Q: What does r²SCAN on HSE06 geometries give for Ni on Al's site in wurtzite AlN [P63mc] (charge -1, spin 1, about Cs symmetry, nucleus: N with 3 Al at 1.83 to 1.86 Å and 1 Ni at 2.01 Å, 2.01 Å from the atom with the most spin, mean of 2 alike) (remark: in a test radical the isotropic part was over 25% off the all-electron value)?
A: The isotropic ¹⁴N hyperfine coupling a is 6.58 MHz and the axial ¹⁴N hyperfine coupling b (A∥ = a + 2b) is 2.03 MHz.

Task: estimate the r²SCAN on HSE06 geometries result for the Mg_Ga–B_Ga center in gallium(III) nitride (charge 0, spin 1/2, about C1 symmetry, nucleus: N with 4 Ga at 1.94 to 1.96 Å, 2.97 Å from the atom with the most spin) (remark: in a test radical the isotropic part was over 25% off the all-electron value).
Answer: isotropic ¹⁴N hyperfine coupling a 5.17 MHz and axial ¹⁴N hyperfine coupling b (A∥ = a + 2b) 2.86 MHz

Q: What does HSE06 give for the Be_B–Al_B center in h-boron nitride (at the measured lattice, charge +1, spin 1, about C1 symmetry, nucleus: N with 1 B at 1.42 Å, 1 Be at 1.58 Å and 1 Al at 1.79 Å, with the most spin)?
A: The isotropic ¹⁴N hyperfine coupling a is 10.6 MHz, the axial ¹⁴N hyperfine coupling b (A∥ = a + 2b) is 17.4 MHz, the quadrupole coupling eQVzz/h of ¹⁴N is 5.01 MHz, the field-gradient asymmetry η is 0.21, the net spin on the atom (in its Voronoi cell) is 0.705 electrons and the net s spin on the atom (in its PAW sphere) is 0.017 electrons.

Q: What does DD-PBE0 on HSE06 geometries give for Rh_Si in β-trisilicon tetranitride [P6_3/m, hexagonal] (charge 0, spin 1/2, about Cs symmetry, nucleus: N with 2 Si at 1.71 to 1.72 Å and 1 Rh at 1.84 Å, 1.84 Å from the atom with the most spin)?
A: The isotropic ¹⁴N hyperfine coupling a is 16.0 MHz, the axial ¹⁴N hyperfine coupling b (A∥ = a + 2b) is 6.58 MHz, the quadrupole coupling eQVzz/h of ¹⁴N is 0.77 MHz and the net spin on the atom (in its Voronoi cell) is 0.090 electrons.